Calculated properties

formula & symmetry & theory & remark & energy of mixing from BaZn2AlGe and BaHg2AlGe in the Imm2 structure [meV/atom] \\
\hline
monoclinic ordered BaZn$_{0.5}$Hg$_{1.5}$AlGe & C2, No. 5 & SG4 & doubtful: it includes the strain energy of another functional's geometry & -14.75 \\